Computed values

Crystal	Space group	System	Method	Remark	Formation energy [eV]
SnSi5Ge6	Pm	neutral Si-on-Ge antisite (site 6 of 6), 24-atom cell, from the pure elements	SCAN	-	0.00
RhIrO4	Cmmm, No. 65	neutral Ir vacancy defect, 24-atom supercell, referenced to the pure elements	revPBE	doubtful: it includes the strain energy of another functional's geometry	3.88
ordered Al0.75In0.25N	Pm-3m, No. 221	neutral In vacancy defect, 32-atom supercell, referenced to the pure elements	revTPSS	doubtful: it includes the strain energy of another functional's geometry	1.62
LiFeP	P4/nmm, No. 129	neutral P vacancy defect, 24-atom supercell, referenced to the pure elements	r2SCAN meta-GGA	doubtful: it includes the strain energy of another functional's geometry	2.35
BaFeNiAl9	P-6m2, No. 187	neutral Ni self-interstitial, 24-atom supercell, referenced to the pure elements	MACE-MPA-0 (machine-learned potential)	-	0.46
ScGa2Al3N6	Cm	neutral N vacancy (site 3 of 6), 36-atom cell, from the pure elements	PET-OMat-S (machine-learned potential)	-	4.07
Mg3Al2O6	R3m, No. 160	neutral Mg vacancy defect (site 2 of 3), 44-atom supercell, referenced to the pure elements	r2SCAN meta-GGA	-	8.84
Li16TaNbP8O	R3, No. 146	neutral Li vacancy defect (site 3 of 8), 27-atom supercell, referenced to the pure elements	DFT (PBEsol)	-	2.20